Computed values

## a-Si3N4 with an areal density of 4.3 per nm² for NH2 and 4.3 per nm² for NH, reaction [C9H21NO3Si]H* + Hf(NMe2)4 → [C9H21NO3Si]Hf(NMe2)3* + HNMe2 (Hf(NMe2)4 = tetrakis(dimethylamido)hafnium) at a full inhibitor layer of (3-aminopropyl)triethoxysilane (bound by APTES → SiC9H22NO3* + H*; 1.7 per nm²), surface cell area 1.16 nm², p = 10 Pa
transition-state theory on rev-vdW-DF2//r2SCAN+rVV10 results
remark: not checked against measurements; an unconfirmed saddle; its edge-sharing tetrahedra may be unusually reactive; one patch of a glass that a learned potential made; the reference layer relaxed to a lower form; the separated products may be too high; the slab has a lower form; with estimated vibrations
log10(r_net / s⁻¹) per site at 150 °C, competing reactions neglected: -9.8
log10(r_net / s⁻¹) per site at 250 °C, competing reactions neglected: -9.4
log10(r_net / s⁻¹) per site at 350 °C, competing reactions neglected: -9.1

## bare Cu(111), reaction [C4H9S]* + SiH(NMe2)3 → NMe2* + [C4H9S]SiH(NMe2)2 (SiH(NMe2)3 = tris(dimethylamino)silane) at a full inhibitor layer of butanethiol (bound by BuSH → C4H9S* + ½ H2; 6.1 per nm²), less one molecule per cell,, 1.48 nm² cell, gas at 10 Pa
transition-state theory on optB88-vdW//r2SCAN+rVV10 results
remark: not checked against measurements; from a constrained structure, not a true saddle; the final products' energy is unknown; with estimated vibrations
log10(r_net / s⁻¹) per site at 150 °C, competing reactions neglected: -36.4
log10(r_net / s⁻¹) per site at 250 °C, competing reactions neglected: -29.9
log10(r_net / s⁻¹) per site at 350 °C, competing reactions neglected: -25.4